DFT results

* Co2Cu3 [Immm], (001) surface, 18.9 Å film: DFT-PBEsol surface energy 3.3 J/m^2
* In₂PAs [R3m], (11-20)-oriented surface, 6.3 Å thick: DFT (LDA) (remark: doubtful: it includes the strain energy of another functional's geometry) surface energy 0.8 J/m^2
* ferroelectric LiNbO₃, (11-20)-oriented surface, 7.7 Å thick: MACE-MPA-0+D3(BJ) (machine-learned potential) surface energy 1.3 J/m^2
* ZrMnAuIn [P4mm], (110)-oriented surface, 4.9 Å thick: DFT-PBE surface energy 0.9 J/m^2